1. clean Si(100)-p(2×2) with buckled dimers, band of the Mo-O stretch of O bonded to Mo (one mode per cell) at the reacting site after the step MoO2Cl2 → MoO2Cl* + Cl*, supercell cross-section 1.2 nm²: GGA-PBEsol (remark: the product may have lower forms) harmonic wavenumber 1007 cm-1